* RbInZrBr<sub>6</sub> in No. 146: r2SCAN+rVV10 with independent particles and HSE06's gap, where absorption reaches 1 per μm (remark: by direct transitions alone, 0.18 eV above the indirect gap) threshold energy hν for an absorption coefficient of 1 per micron 3.40 eV
* Rb<sub>2</sub>CdZnP<sub>2</sub> in No. 25, gap: HSE06, wavelength: 589, thickness: 500: r2SCAN with independent particles and HSE06's gap, where absorption reaches 1 per μm (remark: by direct transitions alone, 0.14 eV above the indirect gap) threshold energy hν for an absorption coefficient of 1 per micron 1.18 eV
* TaNbTe<sub>2</sub>I<sub>2</sub> in No. 8, gap: HSE06, wavelength: 1064, thickness: 500: r2SCAN+rVV10 with independent particles and HSE06's gap, where absorption reaches 1 per μm (remark: by direct transitions alone, 0.05 eV above the indirect gap) threshold energy hν for an absorption coefficient of 1 per micron 1.11 eV
* CsVNF<sub>3</sub> in No. 160: an independent-particle absorption spectrum (r2SCAN, shifted to HSE06's gap) threshold energy hν for an absorption coefficient of 1 per micron 5.44 eV, ε<sub>∞</sub> (IPA) 1.61, Abbe number 36.3, polarization-dependent absorption edge shift 0.00 eV, calculated absorption onset offset E<sub>onset</sub> − E<sub>g</sub> 0.00 eV
* ordered In<sub>0.5</sub>Ga<sub>0.5</sub>Se in No. 160: r2SCAN+rVV10 with independent particles and r2SCAN+rVV10's gap, where absorption reaches 1 per μm threshold energy hν for an absorption coefficient of 1 per micron 1.22 eV
* beta-PbO in Pbcm, gap: HSE06, wavelength: 589, thickness: 500: r2SCAN+rVV10 with independent particles and HSE06's gap, where absorption reaches 1 per μm (remark: by direct transitions alone, 0.30 eV above the indirect gap) threshold energy hν for an absorption coefficient of 1 per micron 3.26 eV
* Na<sub>7</sub>SbS<sub>6</sub> in No. 146, gap: HSE06, wavelength: 480, thickness: 500: r2SCAN with independent particles and HSE06's gap, where absorption reaches 1 per μm (remark: 0.59 eV above the gap) threshold energy hν for an absorption coefficient of 1 per micron 2.31 eV
* cubic sodium tetraselenophosphate: r2SCAN+rVV10 with independent particles and HSE06's gap, where absorption reaches 1 per μm (remark: 1.21 eV above the gap) threshold energy hν for an absorption coefficient of 1 per micron 3.22 eV
* BiGeSbO<sub>6</sub> in No. 149, gap: HSE06, wavelength: 589, thickness: 500: r2SCAN with independent particles and HSE06's gap, where absorption reaches 1 per μm (remark: by direct transitions alone, 0.48 eV above the indirect gap) threshold energy hν for an absorption coefficient of 1 per micron 4.22 eV
* α-tellurium dioxide in No. 92: r2SCAN with independent particles and HSE06's gap, where absorption reaches 1 per μm (remark: by direct transitions alone, 0.06 eV above the indirect gap) threshold energy hν for an absorption coefficient of 1 per micron 4.21 eV
* TaNbO<sub>2</sub>Cl<sub>4</sub> in No. 5, gap: HSE06, wavelength: 378, thickness: 500: r2SCAN+rVV10 with independent particles and HSE06's gap, where absorption reaches 1 per μm (remark: by direct transitions alone, 0.33 eV above the indirect gap) threshold energy hν for an absorption coefficient of 1 per micron 2.06 eV
* α-germanium selenide: an independent-particle absorption spectrum (r2SCAN, shifted to HSE06's gap) (remark: by direct transitions alone, 0.51 eV above the indirect gap) threshold energy hν for an absorption coefficient of 1 per micron 1.65 eV
* CsHgTeF in No. 36, gap: own, wavelength: 589, thickness: 500: r2SCAN with independent particles and r2SCAN+rVV10's gap, where absorption reaches 1 per μm threshold energy hν for an absorption coefficient of 1 per micron 0.80 eV
* ordered Mg<sub>0.5</sub>Cd<sub>0.5</sub>O in No. 227, gap: HSE06, wavelength: 589, thickness: 500: r2SCAN with independent particles and HSE06's gap, where absorption reaches 1 per μm threshold energy hν for an absorption coefficient of 1 per micron 3.52 eV
* BaSbO3 in R-3, gap: HSE06, wavelength: 589, thickness: 500: r2SCAN+rVV10 with independent particles and HSE06's gap, where absorption reaches 1 per μm (remark: by direct transitions alone, 1.18 eV above the indirect gap) threshold energy hν for an absorption coefficient of 1 per micron 2.72 eV
* cadmium germanium phosphide chalcopyrite: r2SCAN+rVV10 with independent particles and HSE06's gap, where absorption reaches 1 per μm threshold energy hν for an absorption coefficient of 1 per micron 1.95 eV
* NaNbTe2 in #194, gap: HSE06, wavelength: 1064, thickness: 500: r2SCAN+rVV10 with independent particles and HSE06's gap, where absorption reaches 1 per μm (remark: by direct transitions alone, 0.31 eV above the indirect gap) threshold energy hν for an absorption coefficient of 1 per micron 1.17 eV
* NaHg<sub>2</sub>InO<sub>4</sub> in No. 12: r2SCAN+rVV10 with independent particles and HSE06's gap, where absorption reaches 1 per μm (remark: by direct transitions alone, 0.46 eV above the indirect gap) threshold energy hν for an absorption coefficient of 1 per micron 3.23 eV
* Rb<sub>6</sub>(TeO<sub>3</sub>)TeF<sub>2</sub> in No. 160: r2SCAN with independent particles and HSE06's gap, where absorption reaches 1 per μm (remark: by direct transitions alone, 0.07 eV above the indirect gap) threshold energy hν for an absorption coefficient of 1 per micron 3.20 eV
* Mg<sub>6</sub>Al<sub>6</sub>Ge<sub>4</sub>S<sub>19</sub> in No. 6, gap: HSE06, wavelength: 589, thickness: 500: r2SCAN+rVV10 with independent particles and HSE06's gap, where absorption reaches 1 per μm (remark: by direct transitions alone, 0.24 eV above the indirect gap) threshold energy hν for an absorption coefficient of 1 per micron 2.83 eV
* HgZn<sub>3</sub>Ge<sub>2</sub>S<sub>8</sub> in No. 5: r2SCAN with independent particles and HSE06's gap, where absorption reaches 1 per μm threshold energy hν for an absorption coefficient of 1 per micron 3.16 eV
* LuAl<sub>3</sub>O<sub>6</sub> in No. 146: an independent-particle absorption spectrum (r2SCAN, shifted to HSE06's gap) (remark: by direct transitions alone, 0.11 eV above the indirect gap) threshold energy hν for an absorption coefficient of 1 per micron 7.08 eV
* CsCuCdI<sub>6</sub> in No. 3: r2SCAN+rVV10 with independent particles and HSE06's gap, where absorption reaches 1 per μm (remark: by direct transitions alone, 0.03 eV above the indirect gap) threshold energy hν for an absorption coefficient of 1 per micron 1.80 eV
* Sn<sub>3</sub>I<sub>8</sub>Cl<sub>12</sub> in No. 5: r2SCAN+rVV10 with independent particles and HSE06's gap, where absorption reaches 1 per μm (remark: by direct transitions alone, 0.57 eV above the indirect gap) threshold energy hν for an absorption coefficient of 1 per micron 2.29 eV
* SrCaSi in No. 62: r2SCAN+rVV10 with independent particles and r2SCAN+rVV10's gap, where absorption reaches 1 per μm (remark: by direct transitions alone, 0.06 eV above the indirect gap) threshold energy hν for an absorption coefficient of 1 per micron 0.72 eV
* SnPBr in P3m1: r2SCAN+rVV10 with independent particles and r2SCAN+rVV10's gap, where absorption reaches 1 per μm threshold energy hν for an absorption coefficient of 1 per micron 1.88 eV
* ilmenite-type TiSnO3 in R-3: r2SCAN+rVV10 with independent particles and HSE06's gap, where absorption reaches 1 per μm (remark: by direct transitions alone, 0.48 eV above the indirect gap) threshold energy hν for an absorption coefficient of 1 per micron 2.37 eV
* K4TaSe4F in P-43m: r2SCAN with independent particles and HSE06's gap, where absorption reaches 1 per μm (remark: by direct transitions alone, 0.13 eV above the indirect gap) threshold energy hν for an absorption coefficient of 1 per micron 3.50 eV
* RbCdSb in P63/mmc: r2SCAN+rVV10 with independent particles and HSE06's gap, where absorption reaches 1 per μm threshold energy hν for an absorption coefficient of 1 per micron 0.76 eV
* lithium metaborate in No. 122, gap: HSE06, wavelength: 589, thickness: 500: r2SCAN with independent particles and HSE06's gap, where absorption reaches 1 per μm (remark: by direct transitions alone, 1.09 eV above the indirect gap) threshold energy hν for an absorption coefficient of 1 per micron 10.30 eV
* Ca<sub>2</sub>HfTiN<sub>4</sub> in No. 25: r2SCAN+rVV10 with independent particles and HSE06's gap, where absorption reaches 1 per μm threshold energy hν for an absorption coefficient of 1 per micron 2.18 eV
* BaSnH in P21/m, gap: G0W0, wavelength: 1064, thickness: 500: r2SCAN with independent particles and G0W0's gap, where absorption reaches 1 per μm (remark: by direct transitions alone, 0.52 eV above the indirect gap) threshold energy hν for an absorption coefficient of 1 per micron 1.02 eV